Simulation summary

compound  symmetry  functional  theoretical band gap [eV]  measured
AgBiCl$_{4}$  C2/c, No. 15  hybrid DFT (HSE06)  4.2  -
KHfS$_{2}$F  P2$_{1}$/m, No. 11  hybrid DFT (HSE06)  2.8  -
CdO  I4/m  hybrid DFT (HSE06)  1.6  CdO (Fm-3m): optical gap 2.3 eV
CaY$_{2}$Te$_{3}$  P$\bar{3}$m1, No. 164  hybrid DFT (HSE06)  0.0  -
Li$_{6}$GeO$_{4}$Br$_{2}$  F$\bar{4}$3m, No. 216  hybrid DFT (HSE06)  5.8  -
PbIrF$_{7}$  P$\bar{1}$, No. 2  r2SCAN+rVV10  0.5  -
Rb2Hg2UBr6  C2/m  hybrid DFT (HSE06)  2.3  -
Rb$_{4}$Hg$_{3}$Cl$_{10}$  I4/mmm, No. 139  hybrid DFT (HSE06)  1.1  -